First-principles data

With r2SCAN, we obtain for GaCu$_{2}$EuSr$_{2}$O$_{7}$ [No. 46] (at T = 600 K) a lattice thermal conductivity of 1.9 W/(m K), an isotopically pure lattice thermal conductivity of 1.9 W/(m K), a lattice thermal conductivity in 100 nm grains of 1.8 W/(m K), a lattice thermal diffusivity of 0.64 mm²/s, an isochoric heat capacity of 3.00 MJ/(m³ K) and a heat capacity weighted anharmonic linewidth percent of frequency of 5.9.
With r2SCAN+rVV10, we obtain for CaSr$_{2}$BaSb$_{2}$O [No. 107] (at T = 600 K) a lattice thermal conductivity of 1.1 W/(m K), an isotopically pure lattice thermal conductivity of 1.1 W/(m K), a lattice thermal conductivity in 100 nm grains of 0.91 W/(m K), a lattice thermal diffusivity of 0.84 mm²/s, an isochoric heat capacity of 1.33 MJ/(m³ K) and a heat capacity weighted anharmonic linewidth percent of frequency of 5.5.
With r2SCAN+U, we obtain for Ca2CrTaO6 [P21/c] (at 600 K) a lattice thermal conductivity (a) of 3.6 W/(m K), a lattice thermal conductivity (b) of 3.3 W/(m K) and a lattice thermal conductivity (c) of 3.6 W/(m K).
Calculations on BiMgO$_{5}$P [No. 14] (at T = 300 K) with r2SCAN yield a lattice thermal conductivity of 2.7 W/(m K), an isotopically pure lattice thermal conductivity of 2.7 W/(m K), a lattice thermal conductivity in 100 nm grains of 1.9 W/(m K), a lattice thermal diffusivity of 1.2 mm²/s, an isochoric heat capacity of 2.29 MJ/(m³ K) and a heat capacity weighted anharmonic linewidth percent of frequency of 2.7.
With r2SCAN, we obtain for LaSeF [No. 187] (at T = 600 K) a lattice thermal conductivity of 3.3 W/(m K), an isotopically pure lattice thermal conductivity of 3.3 W/(m K), a lattice thermal conductivity in 100 nm grains of 2.7 W/(m K), a lattice thermal diffusivity of 1.7 mm²/s, an isochoric heat capacity of 1.90 MJ/(m³ K) and a heat capacity weighted anharmonic linewidth percent of frequency of 3.0.
Calculations on HfGeO$_{4}$ [No. 88] (at T = 600 K) with r2SCAN yield a lattice thermal conductivity (a) of 6.8 W/(m K), a lattice thermal conductivity (b) of 6.8 W/(m K) and a lattice thermal conductivity (c) of 5.1 W/(m K).
With r2SCAN+rVV10, we obtain for Ca$_{3}$TeSe$_{2}$ [No. 164] (at T = 600 K) a lattice thermal conductivity (a) of 3.5 W/(m K), a lattice thermal conductivity (b) of 3.5 W/(m K) and a lattice thermal conductivity (c) of 3.5 W/(m K).
With r2SCAN+rVV10, we obtain for ordered Sr$_{0.625}$Ca$_{0.375}$Te [No. 166] (at T = 600 K) a lattice thermal conductivity of 2.8 W/(m K), an isotopically pure lattice thermal conductivity of 2.8 W/(m K), a lattice thermal conductivity in 100 nm grains of 2.2 W/(m K), a lattice thermal diffusivity of 2.4 mm²/s, an isochoric heat capacity of 1.17 MJ/(m³ K) and a heat capacity weighted anharmonic linewidth percent of frequency of 2.9.